bare monoclinic HfO2(001), Cl atom (in Cl4Ta; bonded to Ta, and to Hf of the surface; one of 2 alike) of reacted TaCl5 (split into Cl4Ta (on Hf and O) and Cl (on Hf)), coverage 0.95 per nm²
functional: HSE06 ΔSCF on r2SCAN+rVV10 geometries
remark: its lab check passed, but had no case like this; the surface is metastable, as it has a lower form; other products may be lower
Cl 2p3/2 core-level binding energy (CLBE, from the surface's pre-adsorption vacuum level, aligned to one measured peak): 204.69 eV